Computed values

| formula | symmetry | case | method | result |
|---|---|---|---|---|
| AlPt$_{2}$SbTi$_{2}$(101) slab | No. 122 | Pt-terminated, with TiSb beneath and, on the other side, TiSb-terminated, with Pt beneath | r2SCAN | mean specific surface energy 1.86 J/m²; occupied surface-state energy relative to the VBM 0.33 eV; depth of empty surface states below the conduction band minimum 0.47 eV; average isotropic surface stress (positive = tensile) 1.9 N/m |
| L12 NbZn3 | Pm-3m | (100) surface, ending in 2 Zn over NbZn and, on the other side, ending in NbZn over 2 Zn | r2SCAN | mean specific surface energy 2.01 J/m²; average isotropic surface stress (positive = tensile) 0.2 N/m |
| AgBaSn$_{3}$(112) slab | No. 107 | Ag-terminated, with BaSn$_{2}$ beneath and, on the other side, Sn-terminated, with BaSn$_{2}$ beneath | r2SCAN | mean specific surface energy 0.49 J/m²; average isotropic surface stress (positive = tensile) 0.9 N/m |
| HfMgPdZr(101) slab | No. 99 | terminated by half a layer of Hf, with Pd beneath and, on the other side, terminated by half a layer of Hf, with Zr beneath | r2SCAN | mean specific surface energy 1.77 J/m²; average isotropic surface stress (positive = tensile) 1.8 N/m |
| Cr$_{3}$Si (trichromium silicide) | No. 223 | (110) surface plane, Cr-terminated, with Cr and Si beneath and, on the other side, Cr-terminated, with Si beneath | r2SCAN | mean specific surface energy 2.71 J/m²; average isotropic surface stress (positive = tensile) -2.1 N/m |
| CaGe$_{3}$Ir(001) slab | No. 107 | terminated by half a layer of Ge, with 2 Ge beneath and, on the other side, terminated by half a layer of Ge, with Ca beneath | r2SCAN | mean specific surface energy 1.27 J/m²; average isotropic surface stress (positive = tensile) 0.0 N/m |
| SeTe$_{2}$Zn$_{3}$(010) slab | No. 9 | Zn$_{2}$TeSe-terminated, with Zn$_{2}$TeSe beneath and, on the other side, Zn-terminated, with 2 Te beneath | r2SCAN+rVV10 | mean specific surface energy 0.46 J/m²; average isotropic surface stress (positive = tensile) 0.4 N/m |
| Ni2ZrSn | Fm-3m | (100) surface, ending in 2 Ni over ZrSn and, on the other side, ending in ZrSn over 2 Ni | r2SCAN | mean specific surface energy 1.91 J/m²; average isotropic surface stress (positive = tensile) 1.8 N/m |